Computed values

* AlGa3La (space group I4mm): DFT-r2SCAN ρ(300 K) 27.1 uOhm cm
* AlAuLiCa (space group Cmc21), fixed CaMgAuAl cell: DFT-r2SCAN ρ(300 K) 25.8 uOhm cm
* Ag6InSn (space group Fm-3m): DFT-r2SCAN ρ(300 K) 8.0 uOhm cm
* Nb5Ta2Ti (space group I4/mmm): DFT-PBEsol ρ(300 K) 26.0 uOhm cm
* HfTa2Si6 (space group C222): DFT-r2SCAN ρ(300 K) 15.1 uOhm cm
* LaPdGaN (space group P4/nmm): DFT-PBEsol ρ(300 K) 27.2 uOhm cm
* MoW2Ta2N5 (space group P3m1), [0001] axis strained uniaxially by +0.8%: DFT-PBEsol ρ(300 K) 63.4 uOhm cm
* Zn2LaCaAs2 (space group P-3m1): DFT-PBEsol ρ(300 K) 103.6 uOhm cm
* CaLaCu2As2 (space group P-3m1): DFT-PBEsol ρ(300 K) 49.5 uOhm cm
* WTiGe2Si2 (space group F222): DFT-r2SCAN ρ(300 K) 41.9 uOhm cm
* GaTa4Si (space group I422): DFT-PBEsol ρ(300 K) 39.4 uOhm cm
* RuScGe (space group P-62m): DFT-r2SCAN ρ(300 K) 77.4 uOhm cm